Computed values

1. OH-terminated amorphous HfO2 (6.7 OH nm⁻²), reaction [C4H4N]* + HfCl4 → Cl* + [C4H4N]HfCl3 at a full inhibitor layer of pyrrole (bound by pyrrole + OH* → C4H4N* + H2O; 3.3 per nm²), less one molecule per cell,, 1.19 nm² periodic slab, gas held at 10 Pa: transition-state theory on r2SCAN+rVV10 (remark: not checked against measurements; from a constrained structure, not a true saddle; in the adsorbed product the ligand only bridges to the surface; one patch of a glass that a learned potential made; the products lie above the transition state; the separated products may be too high; with estimated vibrations) log10 of the net turnover frequency in s⁻¹ at 150 °C, neglecting competing reactions -6.2, log10 of the net turnover frequency in s⁻¹ at 250 °C, neglecting competing reactions -1.4, log10 of the net turnover frequency in s⁻¹ at 350 °C, neglecting competing reactions 1.6